Computed values

r2SCAN run on Ca2PtScO6 (P21/c) finished: states at the Fermi level per eV per atom of its element (Ca 3d) = 0.055, states at the Fermi level per eV per atom of its element (Pt 5d) = 1.53, states at the Fermi level per eV per atom of its element (Sc 3d) = 0.034, states at the Fermi level per eV per atom of its element (O 2p) = 0.42
r2SCAN run on monoclinic La3Au2Ge2 (C2/m, No. 12) finished: states at the Fermi level per eV per atom of its element (La 5d) = 1.29, states at the Fermi level per eV per atom of its element (La 4f) = 0.12, states at the Fermi level per eV per atom of its element (Au 5d) = 0.088, states at the Fermi level per eV per atom of its element (Ge 4s) = 0.041, states at the Fermi level per eV per atom of its element (Ge 4p) = 0.35
r2SCAN run on hexagonal YAu4Sn (P6/mmm, No. 191) finished: states at the Fermi level per eV per atom of its element (Y 4d) = 0.75, states at the Fermi level per eV per atom of its element (Au 5d) = 0.099, states at the Fermi level per eV per atom of its element (Sn 5s) = 0.067, states at the Fermi level per eV per atom of its element (Sn 5p) = 0.54
r2SCAN run on monoclinic Fe2Ni6Ge (C2/m, No. 12) finished: states at the Fermi level per eV per atom of its element (Fe 3d) = 0.59, states at the Fermi level per eV per atom of its element (Ni 3d) = 0.72, states at the Fermi level per eV per atom of its element (Ge 4s) = 0.061, states at the Fermi level per eV per atom of its element (Ge 4p) = 0.27
r2SCAN run on orthorhombic Ca4Ni3Ga (Pmm2, No. 25) finished: states at the Fermi level per eV per atom of its element (Ca 3d) = 0.32, states at the Fermi level per eV per atom of its element (Ni 3d) = 0.57, states at the Fermi level per eV per atom of its element (Ga 4s) = 0.022, states at the Fermi level per eV per atom of its element (Ga 4p) = 0.75
r2SCAN run on tetragonal ordered Ba0.5Sr0.5Mg (P4/mmm, No. 123) finished: states at the Fermi level per eV per atom of its element (Ba 5d) = 1.39, states at the Fermi level per eV per atom of its element (Sr 4d) = 0.92
r2SCAN run on tetragonal TiFeIn5 (P4/mmm, No. 123) finished: states at the Fermi level per eV per atom of its element (Ti 3d) = 1.43, states at the Fermi level per eV per atom of its element (Fe 3d) = 0.76, states at the Fermi level per eV per atom of its element (In 5s) = 0.035, states at the Fermi level per eV per atom of its element (In 5p) = 0.18
r2SCAN run on LaCuGa (P63/mmc) finished: states at the Fermi level per eV per atom of its element (La 5d) = 0.88, states at the Fermi level per eV per atom of its element (La 4f) = 0.11, states at the Fermi level per eV per atom of its element (Cu 3d) = 0.14, states at the Fermi level per eV per atom of its element (Ga 4s) = 0.015, states at the Fermi level per eV per atom of its element (Ga 4p) = 0.96
r2SCAN run on B19 TiPd (Pmma, No. 51) finished: states at the Fermi level per eV per atom of its element (Ti 3d) = 1.34, states at the Fermi level per eV per atom of its element (Pd 4d) = 0.20
r2SCAN+rVV10 run on rhombohedral La8PSe4S3 (R-3m, No. 166) finished: states at the Fermi level per eV per atom of its element (La 5d) = 0.70, states at the Fermi level per eV per atom of its element (La 4f) = 0.15, states at the Fermi level per eV per atom of its element (P 3p) = 0.060, states at the Fermi level per eV per atom of its element (Se 4p) = 0.066, states at the Fermi level per eV per atom of its element (S 3p) = 0.042
r2SCAN run on orthorhombic ordered EuGe0.75Si0.25 (Pmm2, No. 25) finished: states at the Fermi level per eV per atom of its element (Eu 5d) = 0.44, states at the Fermi level per eV per atom of its element (Eu 4f) = 0.93, states at the Fermi level per eV per atom of its element (Ge 4s) = 0.007, states at the Fermi level per eV per atom of its element (Ge 4p) = 0.17, states at the Fermi level per eV per atom of its element (Si 3p) = 0.18
r2SCAN run on La2AgAuSi2 (P-6m2) finished: states at the Fermi level per eV per atom of its element (La 5d) = 0.57, states at the Fermi level per eV per atom of its element (La 4f) = 0.031, states at the Fermi level per eV per atom of its element (Ag 4d) = 0.035, states at the Fermi level per eV per atom of its element (Au 5d) = 0.026, states at the Fermi level per eV per atom of its element (Si 3p) = 0.12